CsOsO₃F₃ in R3̄m / r2SCAN+rVV10 / density: 4.86 g/cm³ / energy above competing phases: 30 meV/atom / cohesive energy: 4.43 eV/atom
SrTeO₃ in P6₃mc / GGA-PBE / density: 3.83 g/cm³ / energy above competing phases: 59 meV/atom / cohesive energy: 4.56 eV/atom; vs measured: SrTeO3 (phase not stated): density 4.82 g/cm³
K₂AuOI in Pmma / r2SCAN meta-GGA / density: 5.22 g/cm³ / energy above competing phases: 53 meV/atom / cohesive energy: 3.05 eV/atom
elpasolite Cs₂KCrF₆ / r2SCAN+U / density: 4.30 g/cm³ / energy above competing phases: -46 meV/atom